[HSE06 hybrid DFT] L12 Fe₃Ga (space group Pm3̄m, #221), Mg_Fe, 1 in every 24 substituted (remark: doubtful: the cells may differ in a second way, such as a distortion that only some of them made, so their differences needn't come from the stated change): density of states within about 0.4 eV of the Fermi energy = 0.386 states/eV per atom, spin polarisation of the electronic states near the Fermi level = -26.50 %, M_tot per cell = 65.22 Bohr magnetons, largest local spin magnetic moment μ_spin = 3.087 Bohr magnetons
[PET-MAD-S 1.6 (machine-learned potential)] trigonal Y₃C₂ (112̄0) (space group P3̄m1, #164), d_slab = 3.6 Å: E_surf = 1.28 J/m2